{"formula": "tetragonal BeZnS2", "sg": "P-4m2, tetragonal", "xc": "PBEsol", "formation energy from the elements [eV/atom]": -0.94}
{"formula": "rhombohedral zinc hexafluorostannate", "sg": "R-3, rhombohedral", "case": "ε_biax = +3% in the (0001) plane, all other strains zero", "xc": "r2SCAN", "frequency of the lowest Γ-point optical mode (negative values denote imaginary frequencies) [1/cm]": 97.45, "one-third of the trace of the high-frequency dielectric tensor": 2.193, "mean long-wavelength refractive index": 1.481, "Δn (ne − no)": 0.010}
{"formula": "tetragonal MnPbAl2", "sg": "I4/mmm, tetragonal", "case": "using the MnGaAl2 cell parameters", "xc": "LDA+SOC", "DOS within ~0.2 eV of EF [states/eV per atom]": 0.833, "largest local spin magnetic moment μ_spin [μ_B]": 1.675, "largest magnitude of the atomic orbital moment μL [μ_B]": 0.008}
{"formula": "tetragonal LaCoNiAs2", "sg": "I-4m2, tetragonal", "case": "[001] axis strained uniaxially by -1%", "xc": "PBEsol", "cell volume per atom [Å3/atom]": 16.6}
{"formula": "trigonal Sn3GeS2Se6", "sg": "P3m1, trigonal", "case": "[1-100] axis strained uniaxially by +1.2%", "xc": "rVV10", "energy relative to the unstrained structure [meV per atom]": 0.902, "stress along the uniaxial loading direction (positive for tension) [GPa]": 0.919}
{"formula": "orthorhombic ZnSiSO2", "sg": "Pmc2_1, orthorhombic", "case": "at p = 4 GPa", "xc": "HSE06", "calculated E_gap [eV]": 2.93}
{"formula": "orthorhombic Ti2In", "sg": "Cmcm, orthorhombic", "case": "(001) plane strained biaxially by -0.75%", "xc": "HSEsol", "cell volume per atom [Å3/atom]": 17.5}
{"formula": "monoclinic K5CuO4", "sg": "C2/m, monoclinic", "xc": "PBEsol+U+D3(BJ)", "cell volume per atom [Å3/atom]": 18.1}
{"formula": "rhombohedral SrLiCu2", "sg": "R-3m, rhombohedral", "xc": "HSE06", "remark": "doubtful", "DOS within ~0.2 eV of EF [states/eV per atom]": 0.271}
{"formula": "Zr3TiSe8", "sg": "Cm", "xc": "r2SCAN", "remark": "doubtful: the cell and its end members may not have kept one structure", "mixing enthalpy with respect to P21/m ZrSe2 and P21/m TiSe2 [meV per atom]": 15.18}
{"formula": "monoclinic AuTlBr4", "sg": "C2/m, monoclinic", "xc": "HSE06", "calculated E_gap [eV]": 1.50}
{"formula": "tetragonal Cu2InGaS4", "sg": "I-4, tetragonal", "xc": "GW (G₀W₀@PBEsol)", "calculated E_gap [eV]": 2.45}
{"formula": "tetragonal YGa3N4", "sg": "I-42m, tetragonal", "xc": "GFN1-xTB (tight binding)", "cell volume per atom [Å3/atom]": 11.4}
{"formula": "monoclinic Sn5HgSe6", "sg": "C2/m, monoclinic", "xc": "r2SCAN", "formation energy from the elements [eV/atom]": -0.36}
{"formula": "trigonal Ga4AlBP6", "sg": "P3m1, trigonal", "xc": "r2SCAN", "formation energy from the elements [eV/atom]": -0.42}
{"formula": "rhombohedral BeZn4S3Te2", "sg": "R3m, rhombohedral", "xc": "PET-OMat-S (machine-learned potential)", "bulk modulus K [GPa]": 57}
{"formula": "Pt2Cu", "sg": "C2/c", "case": "on the lattice of Al2Cu", "xc": "r2SCAN", "total EPC strength λ": 0.550, "electron mean free path λ (300 K) [nm]": 4.505}
{"formula": "alpha-diplatinum silicide", "case": "[001] axis strained uniaxially by +2%", "xc": "MACE-MPA-0 (machine-learned potential)", "remark": "doubtful", "energy relative to the unstrained structure [meV per atom]": 1.860, "stress along the uniaxial loading direction (positive for tension) [GPa]": 1.737}
{"formula": "monoclinic MgSbO2F", "sg": "P2_1/m, monoclinic", "case": "uniaxially strained by +2% along [001], zero transverse strain", "xc": "rVV10", "remark": "without LO-TO splitting", "top zone-centre optical mode [1/cm]": 627}
{"formula": "orthorhombic TiGeO4", "sg": "P2_12_12, orthorhombic", "case": "using the SnGeO4 cell parameters", "xc": "DD-RSH-CAM", "calculated smallest direct gap [eV]": 4.747}
{"formula": "monoclinic PbZn4Te2Se3", "sg": "Cm, monoclinic", "xc": "DD-r2SCANH", "calculated E_gap [eV]": 2.23}
{"formula": "rhombohedral NaBrCl2", "sg": "R-3m, rhombohedral", "xc": "HISS", "remark": "doubtful: it relaxed to a cell whose proportions differ from the given one's by over 8%", "calculated smallest direct gap [eV]": 4.364, "hole effective mass (harmonic mean over directions) [m₀]": 1.457, "elastic modulus C11 [GPa]": -3.84, "elastic modulus C12 [GPa]": 25.39, "elastic modulus C13 [GPa]": 14.89, "elastic modulus C33 [GPa]": 37.39}
{"formula": "tetragonal Sc2GaAlN4", "sg": "I-4, tetragonal", "xc": "PET-OMat-S (machine-learned potential)", "remark": "without LO-TO splitting", "top zone-centre optical mode [1/cm]": 628}
{"formula": "Al4PAs3", "sg": "P-4m2", "case": "+2% biaxial strain in the (001) plane", "xc": "r2SCAN", "cell volume per atom [Å3/atom]": 22.7}
{"formula": "orthorhombic Zr3TaCN3", "sg": "Amm2, orthorhombic", "xc": "r2SCAN+SOC", "DOS within ~0.2 eV of EF [states/eV per atom]": 0.303}
{"formula": "orthorhombic PbTi2O5", "sg": "Pmmn, orthorhombic", "xc": "TPSSh", "calculated smallest direct gap [eV]": 3.456}
{"formula": "rock-salt lithium fluoride", "case": "(110) plane strained biaxially by -1.6%", "xc": "WC", "calculated E_gap [eV]": 9.22, "expt.": "unstrained LiF (Fm-3m): band gap = 14.2 eV"}
{"formula": "trigonal barium calcium tantalate", "sg": "P-3m1, trigonal", "xc": "evGW0@r2SCAN", "calculated E_gap [eV]": 5.32}
{"formula": "monoclinic ZrTaAlC", "sg": "Cm, monoclinic", "xc": "PET-MAD-S 1.6 (machine-learned potential)", "cell volume per atom [Å3/atom]": 15.7}
{"formula": "MgCdZn2Se4", "sg": "Pmm2", "xc": "PBEsol", "remark": "without LO-TO splitting", "top zone-centre optical mode [1/cm]": 318}
{"formula": "orthorhombic PbMg3Se2Te2", "sg": "Amm2, orthorhombic", "xc": "HSE06", "calculated E_gap [eV]": 2.39}
{"formula": "orthorhombic TaMoCuPt", "sg": "Pmmm, orthorhombic", "xc": "PBEsol", "bulk modulus K [GPa]": 245}